Calculated properties

Mo(110) with one threefold-site O atom per two top-layer Mo atoms (2×1 periodicity), C atom (bonded to 2 C and N) of intact adsorbed aniline, surface coverage 0.89 nm⁻² / r²SCAN ΔSCF on r²SCAN+rVV10 geometries (remark: its lab check passed, but had no case like this) / C 1s binding energy (referenced to the Fermi level, calibrated to one measured line) 285.61 eV
tetragonal (P42/nmc) ZrO2 with Be on 6.25% of the cation sites and compensating vacancies on 3.12% of the O sites, stress-free, one quasi-random Zr30Be2O62 cell / DFT-PBEsol (remark: the same calculation in r2SCAN+rVV10 missed its lab check) / mean static k value at fixed strain 40.6 / smallest eigenvalue of the static εr tensor at zero strain change 21.7 / intermediate principal value of the clamped static dielectric tensor 41.1 / maximum principal static dielectric constant, strain-clamped 59.1
a shorted capacitor of polar (Pca21) HfO2 (001) between Ag(111) electrodes, 8 cation planes thick, fcc Ag strained to fit the film, abrupt single-domain model, polarization counted from cubic fluorite / TASK on r²SCAN+rVV10 geometries (remark: the same calculation in r2SCAN+rVV10 missed its lab check; includes any change in the interface's bonding) / electron barrier with polarization pointing away from the electrode minus that with it pointing toward the electrode 0.37 eV
gaseous GaMe2(NCO), name: (isocyanato)dimethylgallium / ωB97X-D3(BJ) / distance between the central Ga atom and a coordinating C atom 1.950 Å / distance between the gallium and nitrogen atoms 1.865 Å / carbon–gallium–carbon angle 133 degrees / minimum C-Ga-N angle 113 degrees / widest C–Ga–N angle 114 degrees
gas-phase reaction Ag(dmap) + H2O → Ag(OH) + Hdmap, dmap: 1-dimethylamino-2-propoxo / r²SCAN-D4//PBE0-D3(BJ) (remark: not checked against measurements) / reaction enthalpy at 298 K 39.4 kJ mol⁻¹
Au in Fm-3m, free-standing 3.1 nm thick (111) film, 13 atomic layers, 300 K, current along [10-1] / PBEsol on rescaled r²SCAN geometries (remark: not checked against measurements) / ballistic electrical conductance per unit width with a rigid -0.2 eV shift of the Fermi level 35.3 G₀/nm / ballistic electrical conductance per unit width with a rigid -0.1 eV shift of the Fermi level 35.8 G₀/nm / ballistic electrical conductance per unit width with a rigid +0.1 eV shift of the Fermi level 36.5 G₀/nm / ballistic electrical conductance per unit width with a rigid +0.2 eV shift of the Fermi level 36.9 G₀/nm
LaScO3 (perovskite), (110) thin film, 0% in-plane biaxial strain, P-1, pseudocubic setting with a ≤ b, single domain, clamped cell, 0 K / DFT (LDA) (remark: not checked against measurements) / through-thickness large-signal dielectric constant κ for a ±1 MV/cm field swing 30.3 / change in out-of-plane polarization from 0 to 1 MV/cm 2.59 μC/cm2 / stored energy density at an out-of-plane field of 1 MV/cm 1.30 J/cm³
wurtzite AlN containing 8.33 at.% boron relative to total cations, (0001) epitaxial film, -2% biaxial strain, alloy modeled by one Al44B4N48 SQS / DFT-PBEsol (remark: not checked against measurements) / lattice constant a 3.008 Å / cell parameter c 4.972 Å
organosilicate glass (SiCOH) with one methyl group to each Si (modelled as Si22C22O33H66), reaction Si-O + HBr → Si-Br + H-O of one molecule with one Si-O bond, at one 1.63 Å bond picked as typical, with the attacked Si bonded to 3 O and 1 C, and the leaving O to 2 Si at an angle of 130° to the bond / PBE0-D3(BJ) on r²SCAN+rVV10 geometries (remark: not checked against measurements; the glass is a bond-switching model) / pre-reaction complex (PRC) formation energy from the free gas molecule and the empty glass host -0.31 eV
alpha-Al2O3 in R-3c, interstitial H, in its lowest form at each charge / DD-r²SCAN (remark: not checked against measurements) / transition level ε(−/+) measured from the VBM 6.64 eV / ∂(ε(+1/-1) − E_VBM)/∂P 7 meV/GPa / pressure coefficient of the (+1/-1) transition level relative to the conduction band, as depth below the CBM 44 meV/GPa
oxygen interstitial defect in amorphous In-Ga-Zn oxide of metal composition In:Ga:Zn = 2:1:3, at a site where it rests at charge 0 as a peroxide ion, with O bonded to Zn at 2.01 Å, Zn at 2.01 Å, Zn at 2.05 Å, and O bonded to Zn at 1.92 Å, In at 2.20 Å / HISS (remark: a learned potential made the glass; not checked against measurements, and a related check on crystals missed; a single hole may be bound too weakly; one site in one model) / defect correlation energy U_eff -0.98 eV
rutile-structured TiO2 with 2 lead substituted for titanium and 2 missing oxygen atoms per 8 formula units, most stable configuration found, cell and ions fully relaxed, Cm symmetry, ideal rutile axes (a ≤ b) / DFT-PBEsol (remark: the same calculation in PBEsol on the r2SCAN+rVV10 structure missed its lab check; the rutile cell is probably only metastable; the rutile cell is partly reconstructed) / a-axis high-frequency permittivity ε∞ 6.97 / high-frequency dielectric constant along b 6.97 / high-frequency dielectric constant along c 6.84